Crystal	System	Theory	Result
α-cristobalite SiO2(101) with 4.9 single silanols per nm²	band of the antisymmetric C-H stretch of CH3 bonded to Si (6 modes per cell) at the reacting site before the step O-SiMe3* + MoO2Cl2 → O-MoO2Cl* + SiMe3Cl (earlier: SiMe3(NMe2) binds at O-H and loses NMe2 as HNMe2), 1.6 nm² cell	rev-vdW-DF2	mean length of the stretching bonds 1.103 Å
m-hafnium oxide	Irᵢ defect, charge +2, spin 1/2, about Ci symmetry, nucleus: O with 1 Ir at 2.01 Å and 3 Hf at 2.13 to 2.23 Å, 2.01 Å from the atom with the most spin, mean of 2 alike	HSE06	principal ¹⁷O hyperfine value (smallest in size) 0.51 MHz; principal ¹⁷O hyperfine value (middle in size) 2.04 MHz; principal ¹⁷O hyperfine value (largest in size) -9.33 MHz; core-polarization part of the isotropic ¹⁷O hyperfine coupling 1.46 MHz